{"formula": "NbWIr3Co3 intermetallic", "sg": "Amm2", "xc": "r2SCAN", "lattice parameter a [angstrom]": 4.314, "lattice parameter b [angstrom]": 5.408, "unit cell dimension c [angstrom]": 9.216}